Simulation summary

[HSE06] BaCoO₆PbU (space group I4̄m2) (remark: doubtful: the run may have ended in a false, metastable or unconverged electronic or spin state): net magnetization = 0.10 μB per atom
[PBEsol] B₃Cr₅ (space group I4/mcm), strained +1.12% in shear between [001] and [100]: DOS within ~0.4 eV of EF = 0.797 states/eV per atom, energy relative to the unstrained structure = 0.791 meV atom⁻¹, shear stress = 2.518 GPa
[rev-vdW-DF2] S₈VWZr₂ (space group Pmm2): cell volume per atom = 19.7 Å³/atom
[r²SCAN] lead cyanamide (PbCN₂) (space group P6₃/mmc), lattice parameters set to SnCN₂ values: mean nearest-neighbour distance = 1.567 Å, mean distance between the lead site and the 6 closest atoms = 2.584 Å
[HSE06] Ag₂AuIn₂ (space group I4mm): calculated bandgap energy = 0.00 eV
[PET-OMat-S (machine-learned potential)] ErFeGa5 (space group P4/mmm): C44 = 56.75 GPa, VRH Poisson's ratio = 0.240, longitudinal sound velocity vl (polycrystalline) = 4.467 km/s, transverse elastic wave velocity in the polycrystal = 2.612 km/s, ΘD (elastic) = 333.3 K
[PBEsol] Mn₃N (space group P6₃22), biaxial ε∥ = -0.8%, (101̄0) plane: cell volume per atom = 9.3 Å³/atom
[DD-r2SCANH] MgRbSb (space group P4/nmm): calculated smallest valence-to-conduction band gap at the same k-point = 2.100 eV
[HSE06] ordered Dy₂Sn₀.₅Si₀.₅S (space group I4̄m2): calculated bandgap energy = 0.00 eV
[PBEsol] Cu₂O₃S (space group P2₁/c), biaxial ε∥ = +1.6%, (010) plane: median ħω of optical transitions = 5.460 eV, energy relative to the unstrained structure = 1.718 meV atom⁻¹, mean biaxial stress (tension positive) = 1.684 GPa
[PET-OMAD-S (machine-learned potential)] BaZnIn (space group P-6m2) (remark: without LO-TO splitting): highest phonon wavenumber at q = 0 (without LO–TO splitting) = 140 cm^-1
[HSE06] Cr2NiSn3 (space group Cmmm) (remark: doubtful): formation energy from the elements = 0.00 eV per atom
[r²SCAN] Cs3SbO4 (space group Imm2): calculated bandgap energy = 3.43 eV
[HSE06] GeO₈P₂Sr (space group C2/m), biaxial ε∥ = +1.2%, (001) plane: E_onset (α = 10 μm⁻¹) = 7.430 eV, reflectivity at 589 nm = 5.807 %, optical constant n at 589 nm = 1.635, imaginary part of the refractive index at 589 nm = 0.000, optical constant n at 193 nm = 1.812, imaginary part of the refractive index at 193 nm = 0.000
[r²SCAN] Ge₂LuO₇Sc (space group C2): conduction-band effective mass = 0.45 m₀
[PET-OMat-S (machine-learned potential)] Cl₅La₃O₄Ti (space group Pnma), biaxial ε∥ = -2%, (100) plane: energy relative to the unstrained structure = 5.582 meV atom⁻¹, mean biaxial stress (tension positive) = -2.310 GPa